Computed values

We ran r²SCAN+rVV10 on the reaction Al(C2H5)* + 2 F* → Al vacancy + AlF2(C2H5)(g) at a top Al atom (originally bonded to 6 F) on α-AlF3(01-12) at its sixfold-coordinated site (lateral cell area of 1.92 nm²) (remark: not checked against measurements) and found that its energy cost of releasing the etch product from the surface into the gas phase is 5.43 eV.